LAK gives neutral H in an interstitial position (H_i) in orthorhombic BN (Cmc21, no. 36) (+1.6% biaxial strain in the (11-20) plane, 32-atom supercell) a net spin moment of the cell of 1 μB and a largest spin moment on one atom of 0.369 μB.